Calculated properties

gas-phase In(O)H fragmenting into InO and atomic hydrogen by ωB97M-V//ωB97X-D3(BJ) (remark: not checked against measurements) → energy required to break the bond at T = 0 K 2.37 eV
gas-phase dissociation NiMe → Ni + CH3 by PBE0-D3(BJ)//ωB97X-D3(BJ) (remark: not checked against measurements; the double hybrid and the other functionals disagree) → energy required to break the bond at T = 0 K 2.41 eV
gas-phase dissociation BuPO3H2 → CH3CH2CH2CH2PO2OH + H, parent molecule: butylphosphonic acid by B2GP-PLYP-D3(BJ)//ωB97X-D3(BJ) (remark: not checked against measurements) → energy required to break the bond at T = 0 K 4.78 eV
cleavage of the Ru(CO)3(NH3)–CO bond in gas-phase Ru(CO)4(NH3) by ωB97M-V//ωB97X-D3(BJ) (remark: not checked against measurements) → energy required to break the bond at T = 0 K 1.11 eV
the gas-phase dissociation GaH2(OMe) → GaH2 + OCH3 by B2GP-PLYP-D3(BJ)//ωB97X-D3(BJ) (remark: not checked against measurements) → energy required to break the bond at T = 0 K 4.08 eV
gas-phase TaCl3(OH) fragmenting into TaCl2(OH) and atomic chlorine by CCSD(T)//ωB97X-D3(BJ) (remark: not checked against measurements; a ground state's spin is unsure) → energy required to break the bond at T = 0 K 4.18 eV
gas-phase dissociation InCl(NMe2)2 → In(NMe2)2 + Cl by ωB97M-V//ωB97X-D3(BJ) (remark: not checked against measurements) → energy required to break the bond at T = 0 K 4.09 eV
Hf + Br dissociation channel of the isolated HfBr molecule by r2SCAN-D4//ωB97X-D3(BJ) (remark: not checked against measurements; includes a large, rough spin-orbit shift; an atom's spin-orbit lowering may be too small) → energy required to break the bond at T = 0 K 4.42 eV